Simulation summary

Formula	Case	Functional	Remark	Reverse Ea relative to isolated adsorbed products [eV]	Apparent activation energy relative to the gas-phase reactant [eV]
the reaction SiH2I2* → SiHI2* + H* on Ni-terminated δ-Ni2Si(100) (axes b < a < c) precovered with 13.4 Si per nm²	1.05 nm² cell	RPBE//rev-vdW-DF2	the surface itself rearranges	1.93	0.75